Computed values

[harmonic transition-state theory on RPBE//rev-vdW-DF2] formation of cyclo[C(CH2CH3)(O)CHCCCH]* and H* from cyclo[C(CH2CH3)(O)CHCCHCH]* on the Ir(100) facet: 200 °C forward rate constant, log10(k/s⁻¹) = 8.9, 300 °C forward rate constant, log10(k/s⁻¹) = 9.7, 400 °C forward rate constant, log10(k/s⁻¹) = 10.2, lg(k_rev/s⁻¹) at 300 °C, site-normalised, unit coverages = 8.1
[DFT (LDA)] wurtzite ZnO co-doped with Na (16.7% of cation sites) and B (16.7% of cation sites), zero stress, one Zn32Na8B8O48 special quasirandom structure (SQS) (remark: the same calculation in r2SCAN+rVV10 missed its lab check): ε∞,⊥ = 4.01, high-frequency dielectric constant parallel to the c axis = 4.11
[r²SCAN ΔSCF on HSE06 geometries] 4H-SiC(11-20) with an overlayer of SiO2, Si atom (bonded to 4 C at 1.87 to 1.95 Å; 3.0 Å from the defect's centre; 3.8 Å into the 4H-SiC from the interface) at a Si vacancy (charge -1; spin moment 1 μB; 2.2 Å into the 4H-SiC from the interface) in a stack (remark: atoms' shifts narrowly missed their lab check; one small model of the interface; the mean of any spin-split line; includes a wider rearrangement of the stack; atoms move off their sites; the frozen core made Si's shifts 12% too large in test molecules): Si 2p BE shift vs. the same atom without the defect = -0.32 eV
[r²SCAN+rVV10] aminated monoclinic HfO2(001), with 3.8 bridging NH2 and 3.8 bridging OH per nm², band of the bend of OH bonded to two Hf (the lower in wavenumber of 2 such; one mode per cell) at the reacting site before the step N-H* + SiMe3(NMe2) → N-SiMe3* + HNMe2, 1.1 nm² cell (remark: such values missed their lab check in r2SCAN+rVV10): harm. freq. = 836 cm^-1, harmonic band position after H → D exchange = 604 cm^-1
[r²SCAN on r²SCAN+rVV10 geometries] a-InGaZnO4 (6.9 OH/nm²), F atom (in F4HMoO; bonded to Mo; accepting an H bond from O; one of 4 alike) of the adsorbed product of the step O-MoF5* + H2O → O-MoF4(OH)* + HF (earlier: MoF6 binds at O-H and loses F as HF), surface concentration Γ = 0.86 nm⁻² (remark: one small patch, and a learned potential made the glass; the surface is metastable, as it has a lower form; the product may have lower forms): Bader effective charge of fluorine in the ground state = -0.61 e, net Bader charge of the core-ionized fluorine atom, core-hole charge included = 0.03 e, increase in the adsorbate's Bader electron population with the core hole (an overestimate of the charge transfer) = 0.32, highest minus lowest initial-state F 1s core-level shift (CLS) among like atoms = 0.27 eV
[RPBE//r²SCAN+rVV10] α-cristobalite SiO2(101) surface with 4.9 single silanols/nm², etch step (*NH)Si(CH3)3 + HF(g) + H2O(g) → *NH2 + H2O(g) + SiF(CH3)3(g) (HF breaking the last Si-N back bond, with H2O as the proton's relay), 1.63 nm² supercell (remark: not checked against measurements): reaction energy from separated reactants to separated products = -0.97 eV, rxn energy (sep. reactants → sep. products, best site found) = -1.06 eV, ΔE (separated reactants → adsorbed products) = -1.14 eV
[DD-RSH-CAM] ordered GeSe0.25S0.75 (P-1, triclinic), point defect Ar_i, atomically ordered alloy (remark: the guest may have taken a host atom's site; this charge state isn't settled): nearest-neighbour Ar–Ge distance, charge state 0 = 3.08 Å, nearest-neighbour Ar–Ge distance, charge state -2 = 3.01 Å
[r²SCAN on HSE06 geometries] ordered Hf0.5Zr0.5O2 (Pc, monoclinic), Ti_Hf-F_O pair, polar orthorhombic phase, Hf and Zr in alternate (001) planes, charge +2, spin 1/2, on the O site with 1 Hf and 2 Zr at a mean 2.11 Å, about C1 symmetry, nucleus: Zr with 7 O at 2.02 to 2.36 Å, 2.36 Å from the atom with the most spin (remark: hardly checked against measurements for such a metal; the isotropic part is numerically unsure by about 3 MHz; the isotropic part lacks core polarization; in a test radical the isotropic part was over 25% off the all-electron value): a_iso(⁹¹Zr) = 3.16 MHz
[DFT (r2SCAN)] copper (Cu) (Fm-3m, cubic), Mn_Cu–S_Cu defect pair, separated by 2.50 Å, their lattice sites by 2.53 Å, 4 host atoms adjacent to both, 108-site supercell: V_rel(pair) − ΣV_rel(isolated defects) = -0.1 Å3, maximum host-atom displacement = 0.10 Å, QTAIM atomic charge q(Mn) = 0.76 e, shortest Mn-Cu interatomic distance = 2.57 Å, displacement of Mn from the ideal lattice site = 0.03 Å, QTAIM atomic charge q(S) = -0.80 e
[DFT (r2SCAN)] near-interfacial H_i defect in an a-La2O3/a-SiO2 stack, d = 4.2 Å from interface 1 into a-SiO2, bonding: 1 O (q = +1), 1 Si (q = -1) (remark: one site in one model; shallow levels aren't counted; its depth differs with its charge): energetically favored charge state with the Fermi level at the top of the valence band of amorphous La2O3 = 1 e, equilibrium defect charge in the n-type limit, EF = EC of amorphous La2O3 = -1 e
[PBEsol on HSE06 geometries] w-aluminum nitride, point defect Ni_Al, charge 0, spin 3/2, about C3v symmetry, nucleus: Ni with 4 N at 1.93 to 1.95 Å, part of the defect and with the most spin (remark: transition-metal guests' couplings missed their lab check; much of the isotropic part may be the PAW potential's error; the orbital term is left out, and may be large): ⁶¹Ni isotropic hyperfine coupling constant a_iso = 37.0 MHz
[ωB97M-V//r²SCAN+rVV10] WF6 adsorbed on fluorinated hexagonal La2O3(0001), with 15.0 F per nm², coverage 0.83 per nm², intact (remark: not checked against measurements; one of several forms of this termination; the surface is metastable, as it has a lower form): adsorption energy, negative when adsorption is favourable = -0.73 eV